DFT results

Calculations on a nitrogen-on-aluminum antisite (N_{Al}) in 2H-aluminum nitride (charge 0, atom: Al with 4 N at 1.80 to 1.91 Å, 4.0 Å from the defect) with HSE06 ΔSCF on r2SCAN geometries (remark: such values missed their lab check, which had only other elements) yield an Al 2p binding energy shift with respect to the pristine bulk of -0.70 eV.
With PBEsol ΔSCF on r2SCAN geometries, we obtain for a fluorine substitutional on oxygen (F_{O}) in sapphire (alumina) (charge +1, atom: Al with 5 O at 1.83 to 1.95 Å and 1 F at 1.94 Å, 1.9 Å from the defect) (remark: such values missed their lab check, which had only other elements) an Al 2p binding energy shift with respect to the pristine bulk of 0.76 eV.
Calculations on an Al atom (bonded to 1 O at 1.88 Å, 1 N at 2.00 Å and 3 Ti at 2.81 to 2.98 Å; bonded to the added N; in the electrode's outer plane) at interstitial N (0.4 Å outside the electrode's outer plane) in a stack of Ti3AlC(001)/m-HfO2(001)/Ti3AlC(001) stack with LAK ΔSCF on r2SCAN geometries (remark: atoms' shifts narrowly missed their lab check; one small model of the interface; the stack's own moments are left out; the frozen core made Al's shifts 12% off in test molecules) yield an Al 2p CLS vs. the average BE in the defect-free electrode interior of 1.23 eV.
With HSE06 ΔSCF, we obtain for an Al atom (bonded to 5 O at 1.83 to 1.91 Å; 4.2 Å into the amorphous Al2O3 from the interface at the Ga face (0001) of Al0.25Ga0.75N) in a stack of Al2O3 layer on the (0001) surface of Al0.25Ga0.75N (remark: atoms' shifts narrowly missed their lab check; one small model of the interface; the glass has partly ordered; the frozen core made Al's shifts 12% off in test molecules; includes this model's interface dipole) an Al 2p core-level shift with respect to the mean binding energy in the Al0.25Ga0.75N interior of 1.01 eV.
With HSE06 ΔSCF, we obtain for an Al atom (bonded to 5 O at 1.81 to 1.97 Å; 2.3 Å into the amorphous Al2O3 from the interface) in a stack of (100)-oriented orthorhombic HfO2 on amorphous Al2O3 (remark: atoms' shifts narrowly missed their lab check; one small model of the interface; the frozen core made Al's shifts 12% off in test molecules) an Al 2p XPS peak shift towards higher binding energy from the average position inside the amorphous Al2O3 of 0.56 eV.
With HSE06 ΔSCF, we obtain for an Al atom (bonded to 6 O at 1.87 to 2.02 Å; 0.9 Å into the amorphous Al2O3 from the SiO2/Al2O3 interface nearest the channel's lower face) in a stack of (001) silicon with Al2O3 over an interlayer of SiO2 (remark: atoms' shifts narrowly missed their lab check; one small model of the interface; the frozen core made Al's shifts 12% off in test molecules) an Al 2p XPS peak shift towards higher binding energy from the average position inside the amorphous Al2O3 of 0.29 eV.
Calculations on an Al atom (bonded to 4 O at 1.71 to 1.83 Å; 2.0 Å into the amorphous Al2O3 from the interface) in a stack of amorphous Al2O3/amorphous InGaZn4O7 heterostructure with r2SCAN ΔSCF on HSE06 geometries (remark: atoms' shifts narrowly missed their lab check; one small model of the interface; the frozen core made Al's shifts 12% off in test molecules) yield an Al 2p XPS peak shift towards higher binding energy from the average position inside the amorphous Al2O3 of -0.33 eV.
Calculations on an Al atom (bonded to 4 O at 1.71 to 1.77 Å; 6.1 Å into the amorphous Al2O3 from the interface) in a stack of Al2O3 on cation-terminated In0.5Ga0.5As(001) with HSE06 ΔSCF (remark: atoms' shifts narrowly missed their lab check; one small model of the interface; the alloy is an ordered stand-in; the frozen core made Al's shifts 12% off in test molecules) yield an Al 2p XPS peak shift towards higher binding energy from the average position inside the amorphous Al2O3 of -0.52 eV.
With HSE06 ΔSCF on r2SCAN geometries, we obtain for Al on Ge's site next to interstitial F in diamond-cubic Ge [Fd-3m] (at the measured lattice, charge 0, atom: Al with 1 F at 1.74 Å and 3 Ge at 2.41 to 2.42 Å, part of the defect) (remark: such values missed their lab check, which had only other elements; one k-point can split like atoms by about 0.3 eV) an Al 2p core-level binding energy shift relative to substitutional Al on the Ge site in charge state -1 of 0.91 eV.
With PBEsol ΔSCF on HSE06 geometries, we obtain for an Al atom (bonded to 4 O at 1.78 to 1.83 Å; 2.2 Å from the defect's centre; 1.2 Å into the amorphous Al2O3 from the interface) at an O vacancy (charge +2; 0.4 Å into the amorphous Al2O3 from the interface) in a stack of amorphous Al2O3/amorphous InGaZnO4 heterostructure (remark: atoms' shifts narrowly missed their lab check; one small model of the interface; includes a wider rearrangement of the stack; atoms move off their sites; the frozen core made Al's shifts 12% off in test molecules) an Al 2p chemical shift relative to the same atom in the absence of the defect of 0.40 eV, an initial-state Al 2p binding energy shift relative to the same atom in the defect-free structure of 0.43 eV and a final-state relaxation contribution to the Al 2p BE shift vs. the same atom with no defect of -0.03 eV.
Calculations on an Al atom (bonded to 5 O at 1.82 to 1.97 Å; 1.6 Å from the defect's centre; 0.1 Å into the amorphous ZrO2 from the interface) at an O vacancy (charge +1; spin moment 1 μB; 1.7 Å into the amorphous ZrO2 from the interface) in a stack of amorphous ZrO2/amorphous Al2O3 heterostructure with r2SCAN ΔSCF on HSE06 geometries (remark: atoms' shifts narrowly missed their lab check; one small model of the interface; the mean of any spin-split line; includes a wider rearrangement of the stack; the carrier is trapped on other atoms nearby; the frozen core made Al's shifts 12% off in test molecules) yield an Al 2p chemical shift relative to the same atom in the absence of the defect of -0.11 eV.
With HSE06 ΔSCF, we obtain for an Al atom (bonded to 6 O at 1.83 to 2.06 Å; 2.2 Å into the amorphous Al2O3 from the interface) in a stack of amorphous Al2O3 film on a β-Ga2O3(-201) substrate (remark: atoms' shifts narrowly missed their lab check; one small model of the interface; the glass has partly ordered; the frozen core made Al's shifts 12% off in test molecules) an Al 2p XPS peak shift towards higher binding energy from the average position inside the amorphous Al2O3 of -0.25 eV.